Computed values

crystal & space group & theory & theoretical electronic band gap [eV] \\
\hline
CoF$_3$ & C2/c, monoclinic & GW (G₀W₀@r²SCAN) & 2.71 \\
Ag$_3$MgBa$_2$Sb$_4$ & P$\bar{4}$m2, tetragonal & r²SCAN+rVV10 & 0.00 \\